{"formula": "hexagonal CdSe(101̄0) on top of CaIr₂P₂(101̄0)", "xc": "r²SCAN+rVV10", "work of separation [J m-2]": 1.14, "shortest interatomic distance across the interface [Å]": 2.53, "interface dipole potential step ΔV [eV]": 1.37}